Calculated properties

Q: What does r2SCAN give for an O vacancy with added N near the interface of monoclinic HfO2(001) on amorphous SiO2 (0.2 Å into the monoclinic HfO2 from interface 1) (remark: one site in one model; includes a wider rearrangement of the stack; the same calculation in HSE06 missed its lab check)?
A: The thermodynamic transition level ε(+2/+1) referenced to the valence band maximum of monoclinic HfO2 is 1.32 eV and the thermodynamic transition level ε(+1/-1) referenced to the valence band maximum of monoclinic HfO2 is 1.73 eV.